compound & symmetry & method & result \\
\hline
K4ZnAs2 & R-3m & r2SCAN+rVV10 & hole mass (in the ab plane) 2.9 m_e; hole mass (along c) 16 m_e \\
monoclinic Sr₃La₃Zn₂RuO₁₂ & Cm, monoclinic & r2SCAN meta-GGA & hole mass (along b) 0.48 m_e; hole mass (normal to the ab plane) 0.63 m_e \\
monoclinic Li₂TlCrF₆ & C2/c, monoclinic & r2SCAN+U & hole mass (along b) 3.7 m_e; hole mass (at 25° from [10−1]) 8.5 m_e; hole mass (at 7° from [101]) 9.7 m_e \\
tetragonal SrGaF₅ & I4/m, tetragonal & r2SCAN meta-GGA & hole mass (in the ab plane) 26 m_e; hole mass (along c) 7.6 m_e \\
BaNd2MnS5 & I4/mcm & r2SCAN meta-GGA & hole mass (in the ab plane) 3.4 m_e; hole mass (along c) 1.7 m_e \\
Tl3Sc3PaSe8 & R-3m & r2SCAN+rVV10 & hole mass (in the ab plane) 43 m_e \\
monoclinic CdCo₂Br₆ & C2/m, monoclinic & r2SCAN+U+rVV10 & hole mass (along b) 0.98 m_e; hole mass (at 2° from a) 15 m_e; hole mass (at 2° from the normal to the ab plane) 39 m_e \\
BaTeSe3 & Pnma & r2SCAN+rVV10 & hole mass (along c) 0.58 m_e; hole mass (along b) 0.98 m_e; hole mass (along a) 2.4 m_e \\
monoclinic CsAg₂BiS₃ & P2₁/c, monoclinic & r2SCAN+rVV10 & hole mass (along b) 0.79 m_e; hole mass (at 5° from c) 1.2 m_e; hole mass (at 5° from the normal to the bc plane) 4.9 m_e \\
PbAcO2Br & I4mm & r2SCAN+rVV10 & hole mass (in the ab plane) 1.6 m_e; hole mass (along c) 2.5 m_e \\
rhombohedral Na₄Sc₃RuO₈ & R3̄m, rhombohedral & r2SCAN meta-GGA & hole mass (in the ab plane) 3.1 m_e; hole mass (along c) 15 m_e \\
orthorhombic RbAgCdSe₂ & Cmme, orthorhombic & r2SCAN+rVV10 & hole mass (along b) 0.41 m_e; hole mass (along a) 1.3 m_e; hole mass (along c) 2.2 m_e \\
monoclinic K₂Zn₃O₄ & C2/c, monoclinic & r2SCAN meta-GGA & hole mass (along b) 2.2 m_e; hole mass (at 6° from the normal to the ab plane) 2.8 m_e; hole mass (at 6° from a) 3.2 m_e \\
orthorhombic La₂Bi₂Ti₃O₁₂ & Fmm2, orthorhombic & r2SCAN meta-GGA & hole mass (along a) 1.6 m_e; hole mass (along c) 1.7 m_e \\
monoclinic Mg₅CrS₆ & C2/m, monoclinic & r2SCAN meta-GGA & hole mass (along b) 1.3 m_e; hole mass (at 16° from the normal to the ab plane) 2.4 m_e; hole mass (at 16° from a) 37 m_e \\
C4H4N6S2 & C2/c & r2SCAN+rVV10 & hole mass (along c) 7.4 m_e; hole mass (along b) 14 m_e \\